Computed values

Calculations on the gas-phase dissociative ionization e⁻ + AlCl3(SMe2) → AlCl2(SMe2) + Cl⁺ + 2 e⁻ with PBE0-D3(BJ)//ωB97X-D3(BJ) (remark: not checked against measurements) yield a 0 K thermochemical limit for the reaction of 18.10 eV.

Calculations on the electron-attachment-induced cleavage of vapor-phase SnOF into neutral SnF and the atomic oxygen anion with ωB97M-V//ωB97X-D3(BJ) (remark: not checked against measurements) yield a 0 K thermochemical limit for the reaction of 1.96 eV.